Calculated properties

Q: What does rev-vdW-DF2 give for Sc(CH3NC(CH3)NCH2)Cp2 adsorbed on Sc/Si-terminated ScSi(010) (axes c < a < b) (remark: this method missed its lab check; the program warned about an electronic state)?
A: The ΔE_form (ref. Sc(s), CH4(g), NH3(g), H2(g)) is 10.38 eV.